TiPt6Al [P4/mmm] was studied in r²SCAN, where its nearest-neighbour spacing d(Pt–Pt) equals 2.75 Å, its d_NN(Ti–Pt) equals 2.75 Å and its d_NN(Pt–Al) equals 2.76 Å.

Within r2SCAN+rVV10, Br7 Sb1 Tl4 [No. 12] is found to have a Bader partial charge averaged over Tl sites of 0.71 e, a Bader partial charge averaged over Sb sites of 1.41 e and a Bader partial charge averaged over Br sites of -0.61 e.